First-principles data

α-cristobalite SiO2(101) with 4.9 single silanols per nm², band of the Si-O stretch of O bonded to Ru and Si (one mode per cell) at the reacting site after the step O-Ru(C5H5)(CO)2* + H2O → O-Ru(OH)(CO)2* + CpH (earlier: RuCpEt(CO)2 binds at O-H and loses Et as C2H6), 1.6 nm² cell
functional: r2SCAN+rVV10
remark: such values missed their lab check in r2SCAN+rVV10; the product may have lower forms
wave number (harmonic): 1014 cm^-1

a-In-Zn-O (cation ratio In:Zn = 2:1), O atom (of a hydroxyl; neighbours Zn at 1.93 Å (which has 4 O), Zn at 2.19 Å (5 O), In at 2.44 Å (6 O); H at 0.986 Å; 0.99 Å from the defect) at interstitial H (charge -1; as a hydroxyl; nearest metals Zn at 2.5 Å, Zn at 2.6 Å, In at 2.7 Å, In at 2.8 Å and In at 2.9 Å)
functional: r2SCAN ΔSCF
remark: a learned potential made the glass; metals trap two of the electrons, and in HSE06 such forms are almost never as stable as charge +1; includes a lasting rearrangement of the glass; without the cell's charged background, about 0.2 eV higher per unit of positive charge
O 1s BE shift vs. mean O BE of the defect-free film: 0.55 eV